First-principles data

Task: estimate the DFT (r2SCAN) result for the point defect C_i in monoclinic Ga2O3 (spin state with total moment 1 μB for defect charge +3 and 0 μB for defect charge +2, metastable form of the defect at charge +3) (remark: one charge is never the lowest (negative U); this method missed its lab check).
Answer: (2+/3+) charge transition level above the VBM 0.15 eV and (2+/3+) charge transition level below the CBM 2.87 eV

Task: estimate the optB88-vdW//rev-vdW-DF2 result for CCCC(C)O(ads) on Al-terminated CuAl2(001), θ phase (remark: the same calculation in rev-vdW-DF2 missed its lab check; the surface itself rearranges).
Answer: formation energy relative to CH4(g), H2O(g) and H2(g) 7.60 eV

Q: What does HSE06 on r2SCAN geometries give for a Ga atom (neighbours O at 1.79, 1.88 and 1.92 Å; nearest metal In at 3.12 Å; 1.79 Å from the defect) with the most spin in its sphere at an O vacancy (charge +1; the missing O was bonded to 1 In and 2 Ga; nearest metals In at 1.4 Å, Ga at 1.8 Å, Ga at 3.2 Å, Ga at 3.3 Å and Ga at 3.4 Å) in amorphous In-Ga-Zn oxide (In:Ga:Zn = 1:4:1) (remark: not checked against measurements; a learned potential made the glass; this method's Ga and In couplings were 30 to 70% too small in two measured radicals; the isotropic part lacks core polarization; this form is never the stable one in HSE06)?
A: The Fermi contact term of the ⁶⁹Ga nucleus is 1079 MHz, the smallest-magnitude ⁶⁹Ga A-tensor principal value is 1022 MHz, the ⁶⁹Ga hyperfine coupling A_yy (intermediate-magnitude principal value) is 1025 MHz and the ⁶⁹Ga hyperfine tensor eigenvalue of greatest magnitude is 1190 MHz.

Q: What does ωB97X-D3(BJ) give for gaseous Si(NCO)4⁺ (doublet, cation of: tetrakis(isocyanato)silane)?
A: The zero-point vibrational energy (ZPVE) is 1.526 eV.

Q: What does DFT (r2SCAN) give for the 12 non-hydroxyl O atoms (those within 4 Å of the defect) at interstitial H (charge -1; as a hydroxyl; nearest metals Zn at 2.3 Å, Ga at 2.3 Å, In at 2.6 Å, Ga at 2.7 Å and Ga at 3.2 Å) in amorphous InGaZnO4 (a-InGaZnO4) (remark: not checked against measurements; a learned potential made the glass; it may ionize in a larger cell; metals trap two of the electrons, and in HSE06 such forms are almost never as stable as charge +1; includes a lasting rearrangement of the glass; without the cell's charged background, about 0.2 eV higher per unit of positive charge)?
A: The average initial-state O 1s core-level binding energy shift relative to the same atoms in the defect-free structure is -0.14 eV.

Q: What does vdW-DF-cx give for the C11b WSi2(110) / one sheet of graphene / C11b WSi2(110) junction (listed from the bottom up, matched at 4:13:4 surface cells, strained by up to 1.2%, each crystal's close-packed rows turned from the last one's by 16° then 16°, taking the sheet's zigzag rows) (remark: the same calculation in r2SCAN missed its lab check; an idealized interface; a lower structure may exist)?
A: The work of adhesion (between the graphene and the upper WSi2) is 0.51 J/m².

Q: What does PBEsol on r2SCAN geometries give for the anti-phase boundary on the (110) plane in RuAl in Pm-3m (displacement vector 1/2[1-11], after lateral sliding from the ideal structure, 3% compressive strain normal to the plane, including work against that constant stress) (remark: the same calculation in r2SCAN missed its lab check)?
A: The planar fault energy is 789 mJ/m².

Task: estimate the optB88-vdW//r2SCAN+rVV10 result for the reaction O-[C4H12NSi]* + HfCl4 → O-HfCl3* + [C4H12NSi]Cl at a full inhibitor layer of bis(dimethylamino)dimethylsilane (bound by SiMe2(NMe2)2 + H* → SiC4H12N* + C2H7N; 0.7 per nm²) on methylated a-SiO2 (SiOCH model) with 2.8 Si-CH3 and 1.4 OH per nm² (slab cell with a surface area of 1.45 nm²) (remark: not checked against measurements; one patch of a glass that a learned potential made; the slab may have a lower form).
Answer: E_TS relative to the separated reactants 1.22 eV, E_TS − E_IS, with the adsorbed state as initial state (IS) 1.88 eV, adsorbed-product state energy with respect to the isolated reactants -0.74 eV and overall reaction energy, separated reactants to separated products 0.20 eV

Q: What does r2SCAN with HSE06 band edges give for Ga on Ge's site in diamond-cubic Ge in Fd-3m (in the growth that favours it most, with chemical potentials relative to the elements of 0 eV for Ga and 0 eV for Ge) (remark: an unsure finite-size correction; not checked against measurements)?
A: The charge-state -1 formation energy (E_F at the VB maximum) is 0.19 eV and the ΔH_f (E_F = E_VBM + E_g/2) is -0.19 eV.

Q: What does ωB97X-D3(BJ) give for gaseous Sn(O)Me2⁻ (doublet, anion of: dimethyloxotin)?
A: The Sn-O internuclear distance is 1.896 Å, the r(Sn-C) (center to ligand) is 2.210 Å, the C–Sn–C angle is 99 degrees and the carbon–tin–oxygen angle is 111 degrees.

Task: estimate the r2SCAN+rVV10//rev-vdW-DF2 result for the elementary step N(CH3)2* → CH3N* + CH3* on Al-terminated γ-phase TiAl(110) (remark: the same calculation in rev-vdW-DF2 missed its lab check; the slab's lower magnetic state isn't used).
Answer: reaction barrier measured from the adsorbed reactant 1.97 eV

Task: estimate the TASK on r2SCAN geometries result for gallium-doped silicon (Fd-3m) with a substitutional dopant concentration of 9.2×10²⁰ cm⁻³ (1.85 at.%) (periodically repeated neutral dopants, lattice constants fixed at the undoped r2SCAN values, no SOC) (remark: not checked against measurements).
Answer: doped-to-undoped band velocity ratio at the Fermi surface, corrected for supercell band folding 0.99, retained spectral weight (unfolded band, Fermi surface) 88 %, projection of the band onto Ga atoms at the Fermi surface 8.0 % and replaced-atom character of the undoped band at the Fermi surface 1.9 %

Task: estimate the ωB97M-V/SMD//B3LYP-D4 result for Ge(SiH3)3-H + H2O (aqueous Ge-H cleavage, SiGe cluster model) (direct pathway with no adduct intermediate, in pure water, 3 extra water molecules treated explicitly) (remark: this method missed its lab check; ωB97M-V's barriers for Ge and SiGe are far above those from measured etch rates).
Answer: Δ‡G at 25 °C (greatest increase from the reactants or any preceding local minimum) 196.5 kJ/mol and log₁₀(k_TST/s⁻¹) per bond (pure H₂O, 25 °C) -21.6

Q: What does B3LYP-D4/C-PCM give for the first transition state in the wet etching of GeO2 by F⁻(aq), modeled as Ge-O bond breaking in the Ge(OH)F2-OGe(OH)3 cluster (3 further explicit waters, etchant at 1 mol/L, associative path; at this point: Ge-F forms)?
A: The Ge–O(leaving group) distance is 1.739 Å, the imag. freq. (abs. value) is 94 cm^-1, the d(Ge–F) of the forming bond is 2.900 Å and the angle between the forming bond and the leaving-group bond is 78 degrees.

Q: What does r2SCAN-D4//ωB97X-D3(BJ) give for gaseous ScCl (name: scandium monochloride) (remark: not checked against measurements; a ground state's spin is unsure; not a one-electron transition, so may not be a spectrum's first strong band)?
A: The vertical ionization energy is 6.49 eV.

Q: What does DFT (r2SCAN) give for Lu5Si3 in P6_3/mcm (crystal structure from r2SCAN)?
A: The ballistic conductance per unit area across the (0001) plane is 0.228 ×10¹⁵ S/m², the ballistic conductance per unit area across the (10-10) plane is 0.196 ×10¹⁵ S/m², the ballistic conductance per unit area across the (11-20) plane is 0.197 ×10¹⁵ S/m² and the ballistic conductance per unit area across the (10-11) plane is 0.222 ×10¹⁵ S/m².